hexagonal O6 Rb1 Sc1 Se2 (No. 186) by DFT-r2SCAN (remark: without LO-TO splitting) => highest zone-center phonon frequency 920 cm-1
SrZnPF (P4/nmm) by HSE06 + spin-orbit coupling => undoped carriers of each sign (900 K) 2.4e+15 per cm³
orthorhombic Ba1 Cu1 Te3 Y1 (No. 63) by DFT-r2SCAN => Frohlich mass (hole) 0.42 m_e, Frohlich mass (electron) 0.55 m_e
BaMoO4 (I41/amd) by DFT-r2SCAN => rms displacement at 298 K (Ba, c) 0.086 Å, rms displacement at 298 K (Ba, perpendicular to c) 0.134 Å, rms displacement at 298 K (Mo, c) 0.084 Å, rms displacement at 298 K (Mo, perpendicular to c) 0.131 Å, rms displacement at 298 K (O, c) 0.123 Å, rms displacement at 298 K (O, perpendicular to c) 0.169 Å
monoclinic C₆H₆AgBF₄N₄ (No. 7), holes by r2SCAN + spin-orbit coupling => Seebeck coefficient at 600 K (doping 1e+18 per cm³) 690 μV/K, Seebeck coefficient at 600 K (doping 1e+19 per cm³) 492 μV/K, Seebeck coefficient at 600 K (doping 1e+20 per cm³) 295 μV/K, Seebeck coefficient at 600 K (doping 1e+21 per cm³) 110 μV/K
monoclinic N2 O3 Ti3 (No. 8), at 600 K by DFT-r2SCAN => median free path (heat carriers) 25 nm, median speed (heat carriers) 4.4 km/s, median lifetime (heat carriers) 4.3 ps
triclinic As1 Ca1 F7 (No. 2) by DFT-r2SCAN (remark: without LO-TO splitting) => highest zone-center phonon frequency 757 cm-1
monoclinic Ge1 S7 Sb4 (No. 11), n-type conduction by r2SCAN + spin-orbit coupling => Seebeck coefficient at 900 K (doping 1e+18 per cm³) -588 μV/K, Seebeck coefficient at 900 K (doping 1e+19 per cm³) -394 μV/K, Seebeck coefficient at 900 K (doping 1e+20 per cm³) -204 μV/K, Seebeck coefficient at 900 K (doping 1e+21 per cm³) -69 μV/K
columbite-type MgV₂O₆ (No. 60), at 300 K by DFT-r2SCAN => median free path (heat carriers) 18 nm, median speed (heat carriers) 3.8 km/s, median lifetime (heat carriers) 4.2 ps
monoclinic Fe1 La1 O6 Sn1 Sr1 (No. 7), at 600 K by r2SCAN+U => lattice thermal conductivity within one 100 nm grain (a) 1.9 W/(m K), lattice thermal conductivity within one 100 nm grain (b) 1.8 W/(m K), lattice thermal conductivity within one 100 nm grain (c) 2.0 W/(m K)
rhombohedral Dy1 Rb1 S2 (No. 166) by r2SCAN and r2SCAN+rVV10 => static dielectric constant 11
SrRh2(SeO3)4 (P2/m), holes by r2SCAN + spin-orbit coupling => Seebeck coefficient at 300 K (doping 1e+18 per cm³) 693 μV/K, Seebeck coefficient at 300 K (doping 1e+19 per cm³) 495 μV/K, Seebeck coefficient at 300 K (doping 1e+20 per cm³) 299 μV/K, Seebeck coefficient at 300 K (doping 1e+21 per cm³) 109 μV/K
trigonal Al1 Bi1 O6 Pt1 (No. 163), at 300 K by DFT-r2SCAN => lattice thermal conductivity within one 100 nm grain (a) 9.2 W/(m K), lattice thermal conductivity within one 100 nm grain (b) 9.2 W/(m K), lattice thermal conductivity within one 100 nm grain (c) 10 W/(m K)
rhombohedral Nd1 O1 P1 Zn1 (No. 166), at 300 K by DFT-r2SCAN => lattice thermal conductivity within one 100 nm grain (a) 6.2 W/(m K), lattice thermal conductivity within one 100 nm grain (b) 6.2 W/(m K), lattice thermal conductivity within one 100 nm grain (c) 2.7 W/(m K)
orthorhombic Ge1 Li2 O4 Zn1 (No. 31) by DFT-r2SCAN => powder d 0.57 pm/V, largest d with pump and harmonic polarised alike 1.37 pm/V, Miller ratio 0.061 pm/V
CuGaI4 (I-4) by r2SCAN+rVV10 and r2SCAN => elastic constant (C16) -0.2 GPa